First-principles data

crystal & space group & functional & formation energy per atom [eV atom⁻¹] & observed \\
\hline
tetragonal beryllium fluoride (BeF2) & P4_12_12, No. 92 & r2SCAN+rVV10 & -3.52 & BeF2 (β, cristobalite): formation enthalpy -244.7 kcal/mol (298 K) \\
ScAl2BC & P63/mmc & DFT (r2SCAN) & -0.35 & - \\
rhombohedral LiBiTe2 & R-3m, No. 166 & r2SCAN+rVV10 & -0.60 & - \\
monoclinic MnAs2O7 & C2, No. 5 & DFT (r2SCAN) & -1.43 & - \\
LiFeF4 & P-1 & r2SCAN+U & -2.79 & - \\
orthorhombic ZnVO3 & Cmcm, No. 63 & PBE+U & -2.18 & - \\
ZrBeB4 & Cmmm & DFT (r2SCAN) & -0.52 & - \\
BiCdO2Cl & I4mm & r2SCAN+rVV10 & -1.36 & - \\
orthorhombic SrCdHf2O6 & Imm2, No. 44 & r2SCAN+rVV10 & -3.26 & - \\
NaTlTe2 & I-42d & DFT (r2SCAN) & -0.52 & - \\
rhombohedral Y3Pd2 & R-3, No. 148 & DFT-PBEsol & -0.72 & - \\
KBa2IO6 & P21/c & DFT-PBE & -1.73 & - \\
MoPt2-type VNi2 & - & DFT (r2SCAN) & -0.23 & - \\
ThIrCl & P4/nmm & r2SCAN+rVV10 & -1.50 & - \\
tetragonal manganese ferrite (MnFe2O4) & I-4, No. 82 & r2SCAN+U & -1.68 & MnFe2O4 (spinel, Fd-3m): formation enthalpy -292.8 kcal/mol (298 K, galvanic cell EMF) \\
monoclinic BaSr3S2F4 & Pm, No. 6 & hybrid DFT (HSE06) & -3.34 & - \\
TaOs6Ir3 & R3m & DFT (r2SCAN) & -0.23 & - \\
rhombohedral KTaN2 & R-3m, No. 166 & DFT-PBE & -0.79 & - \\
LiFe3O5 & P21 & DFT-PBE & -1.41 & - \\
monoclinic La2CoSnO6 & P2_1/c, No. 14 & r2SCAN+U & -2.79 & - \\
monoclinic MnCrS2 & P2, No. 3 & DFT (r2SCAN) & -0.95 & - \\
tetragonal RbLiMnO2 & P-4m2, No. 115 & DFT (r2SCAN) & -1.75 & - \\
Nb2C3 & I-43d & DFT (r2SCAN) & 0.12 & - \\
rhombohedral NiCr3O6 & R3, No. 146 & r2SCAN+U & -2.03 & - \\